Computed values

PBE+D3 run on AlGa2P3 (P3m1, trigonal), (11-20) surface, film thickness 5.8 Å (remark: doubtful: it includes the strain energy of another functional's geometry) finished: E_surf = 1.1 J m-2
SevenNet-l3i5 (machine-learned potential) run on ZnSiPAs (R3m, rhombohedral), (11-20) surface, film thickness 7.8 Å finished: E_surf = 0.4 J m-2
GGA-PBE run on orthorhombic nickel monosilicide (Pnma, orthorhombic), (001) surface, film thickness 5.6 Å finished: E_surf = 1.9 J m-2
Buckingham (force field) run on titanium(IV) oxide-II (Pbcn, orthorhombic), (100) surface, film thickness 9.1 Å finished: E_surf = 2.4 J m-2; vs experiment: TiO2 (rutile, P42/mnm): mean surface energy = 2.2 J/m² (calorimetry)
GGA-PBE run on Heusler LiAg2Sn (Fm-3m), (110) surface, 6.9 Å film (remark: doubtful: it includes the strain energy of another functional's geometry) finished: E_surf = 0.6 J m-2
GGA-PBE run on Mg4PBr5 (P-62m, hexagonal), (10-10) surface, film thickness 13.6 Å finished: E_surf = 0.1 J m-2
LDA run on NiAs-type zirconium monotelluride, (11-20) surface, film thickness 5.5 Å (remark: doubtful: it includes the strain energy of another functional's geometry) finished: E_surf = 1.2 J m-2
PET-OMat-S (machine-learned potential) run on Ni2FeMn (Pmmm, orthorhombic), (110) surface, film thickness 8.3 Å finished: E_surf = 1.9 J m-2
GGA-PBEsol run on zinc blende gallium monophosphide, (110) surface, film thickness 15.4 Å finished: E_surf = 0.9 J m-2; vs experiment: surface energy = 1.9 J/m² (zinc-blende, (110) face)
GGA-PBEsol run on Al5Zn2 (C2/m, monoclinic), (001) surface, film thickness 8.3 Å (remark: doubtful: it includes the strain energy of another functional's geometry) finished: E_surf = 1.1 J m-2
GGA-PBEsol run on 2H-aluminium nitride, (11-20) surface, film thickness 11.0 Å (remark: doubtful: it includes the strain energy of another functional's geometry) finished: E_surf = 2.4 J m-2
r²SCAN run on Cr2Nb2CN (P4mm, tetragonal), (110) surface, film thickness 8.6 Å finished: E_surf = 2.0 J m-2
GGA-PBEsol run on Mo (molybdenum) (Im-3m, cubic), (311) surface, film thickness 4.7 Å finished: E_surf = 3.4 J m-2; vs experiment: Mo (Im-3m): mean surface energy = 1.96 J/m² (at melting point)
GGA-PBEsol run on zinc blende ZnS (F-43m, cubic), (110) surface, film thickness 7.6 Å finished: E_surf = 0.5 J m-2
PET-OMAD-S (machine-learned potential) run on AlBi2TiO6 (R-3, rhombohedral), (11-20) surface, film thickness 8.3 Å finished: E_surf = 0.6 J m-2
LDA run on SnGeSSe (R3m), (11-20) surface, 8.0 Å film (remark: doubtful: it includes the strain energy of another functional's geometry) finished: E_surf = 0.4 J m-2
GGA-PBE run on TiZrHfN3 (Imm2, orthorhombic), (010) surface, film thickness 4.4 Å (remark: doubtful: it includes the strain energy of another functional's geometry) finished: E_surf = 1.4 J m-2
PET-OMAD-S (machine-learned potential) run on Cd3SeTe2 (P3m1, trigonal), (11-20) surface, film thickness 8.9 Å finished: E_surf = 0.2 J m-2
MACE-MPA-0 (machine-learned potential) run on NiFe3B2 (Fmm2, orthorhombic), (110) surface, film thickness 3.6 Å finished: E_surf = 2.5 J m-2
r²SCAN run on NbVO4 (I-4m2, tetragonal), (100) surface, film thickness 5.8 Å (remark: doubtful: it includes the strain energy of another functional's geometry) finished: E_surf = 0.9 J m-2
GGA-PBE run on HfSnGe2 (R3m, rhombohedral), (11-20) surface, film thickness 13.0 Å (remark: doubtful: the cells may differ in a second way, such as a distortion that only some of them made, so their differences needn't come from the stated change) finished: E_surf = -0.6 J m-2
GGA-PBE run on PbSn4Se5 (I4/mmm), (110) surface, 12.0 Å film (remark: doubtful: it includes the strain energy of another functional's geometry) finished: E_surf = 0.1 J m-2
GGA-PBEsol run on B2 muriate of potash (Pm-3m, cubic), (110) surface, film thickness 8.1 Å (remark: doubtful: it includes the strain energy of another functional's geometry) finished: E_surf = 0.2 J m-2; vs experiment: KCl (Fm-3m): mean surface energy = 0.11 J/m² (298 K)
GGA-PBEsol run on hcp elemental iron (P6_3/mmc, hexagonal), (0001) surface, film thickness 3.8 Å (remark: doubtful) finished: E_surf = 3.2 J m-2; vs experiment: Fe (phase not stated): mean surface energy = 2.1 J/m² (generally measured just below melting point)
GGA-PBEsol run on FeNi (R-3m, rhombohedral), (10-10) surface, film thickness 5.0 Å finished: E_surf = 2.6 J m-2
PET-OMat-S (machine-learned potential) run on chalcopyrite zinc tin antimonide, (110) surface, film thickness 4.4 Å finished: E_surf = 0.4 J m-2
GGA-PBE run on ZnHg2S2Se (P3m1, trigonal), (11-20) surface, film thickness 4.2 Å finished: E_surf = 0.1 J m-2
r²SCAN run on TiZrSi4 (F222, orthorhombic), (110) surface, film thickness 8.5 Å (remark: doubtful: it includes the strain energy of another functional's geometry) finished: E_surf = 2.1 J m-2
GGA-PBEsol run on Au2Ba (P6/mmm, hexagonal), (11-20) surface, film thickness 12.0 Å finished: E_surf = 0.7 J m-2
MACE-MPA-0 (machine-learned potential) run on WC-type molybdenum monocarbide, (11-20) surface, film thickness 7.3 Å finished: E_surf = 3.2 J m-2
vdW-DF-cx run on Ti2GeSi3 (C2, monoclinic), (100) surface, film thickness 4.2 Å (remark: doubtful: it includes the strain energy of another functional's geometry) finished: E_surf = 1.8 J m-2
GGA-PBE run on beta-molybdenum diboride (R-3m, rhombohedral), (11-20) surface, film thickness 6.0 Å finished: E_surf = 3.0 J m-2